DFT results

Q: What does DFT-r2SCAN give for a Ga atom (bonded to 5 O; 3.53 Å from the defect) at an O vacancy holding one H (charge +1; as H on metal; the missing O was bonded to 2 In, 1 Ga and 1 Zn; nearest metals Ga at 2.0 Å, In at 2.3 Å, Zn at 2.3 Å, In at 2.4 Å and Zn at 3.3 Å) in am-InGaZnO₄ (remark: such values missed their lab check; a learned potential made the glass)?
A: The nuclear quadrupole coupling constant C_Q of ⁷¹Ga is -19.3 MHz and the quadrupole asymmetry parameter η is 0.31.